Within r²SCAN+rVV10, the reaction Si-O + NH3 → Si-NH2 + H-O of one molecule with one Si-O bond in amorphous silicon oxycarbide with 9% C and no H (modelled as Si42C10O64) (at one 1.66 Å bond picked as typical, with the attacked Si bonded to 3 O and 1 C, and the leaving O to 2 Si at an angle of 129° to the bond) (remark: this method missed its lab check on reaction energies; the glass is a bond-switching model) is found to have a ΔG of reaction at 25 °C, 1 bar per gas of 1.52 eV, a ΔG of reaction at 400 °C, 1 bar per gas of 2.17 eV and a ΔG of reaction at 900 °C, 1 bar per gas of 2.99 eV.
Within r²SCAN+rVV10, the reaction Si-C + H2O → Si-OH + H-C of one molecule with one Si-C bond in hydrogenated amorphous silicon carbonitride (SiCN:H) with 39% H (modelled as Si36N22C28H54) (at one 1.85 Å bond picked as typical, with the attacked Si bonded to 1 H, 1 N and 2 C, and the leaving C to 1 H and 3 Si at angles of 106°, 110° and 116° to the bond) (remark: this method missed its lab check on reaction energies; the glass is a bond-switching model) is found to have a ΔG of reaction at 25 °C, 1 bar per gas of 1.01 eV, a ΔG of reaction at 400 °C, 1 bar per gas of 1.64 eV and a ΔG of reaction at 900 °C, 1 bar per gas of 2.44 eV.